First-principles data

Q: What does r2SCAN give for tetragonal LaPd<sub>4</sub>Sb<sub>2</sub> (space group P4<sub>2</sub>/mnm)?
A: The unscreened plasma energy of the conduction electrons is 3.52 eV, the lowest bare plasma energy over all polarisations is 2.84 eV, the lowest bulk plasmon energy is 12.83 eV, the −ε<sub>1</sub>/ε<sub>2</sub> at 633 nm is 0.16, the solar-weighted absorptance of an optically thick sample is 44 % and the visible light transmission (VLT) through a 10 nm film is 30 %.